Simulation summary

formula & case & method & remark & nitrogen-hydrogen bond length, charge state 0 [Å] & harmonic N-H bond-stretching frequency, q = 0 [cm⁻¹] & anharmonic N-H stretch vibration wavenumber, q = 0 [cm⁻¹] & harmonic vibrational frequency of the N-D stretch, charge 0 [cm⁻¹] & anharmonic N-deuterium stretching vibrational frequency in the 0 charge state [cm⁻¹] \\
\hline
an N dangling bond (backed by three Ga) with added H near the interface of SiO2 on the polar faces of GaN & 1.1 Å into the GaN from interface 2, the N face, (000-1), of GaN against SiO2 & r²SCAN & one site in one model; this method missed its lab check & 1.019 & 3433 & 3270 & 2508 & 2421 \\